Q: What does r2SCAN-D4//ωB97X-D3(BJ) give for gaseous Mo(NH2NH)CpCl2?
A: The E(singlet) − E(triplet) is 23.0 kJ/mol.

Q: What does PBEsol ΔSCF on r2SCAN+rVV10 geometries give for a C atom (in C13H17HfO; bonded to 3 H and O) of reacted Hf(MeCp)2Me(OMe) (split into C13H17ClHfO (with Cl from the slab, with no bond to the surface) and CH3 (on Si)) on Si(100)-(2×1) with the dangling bond of every dimer atom saturated by one Cl (adsorbed at an areal density of 0.42/nm²) (remark: its lab check passed, but had no case like this; other products may be lower)?
A: The C 1s BE (vs. E_vac of the adsorbate-free surface, one-point calibration to experiment) is 291.22 eV.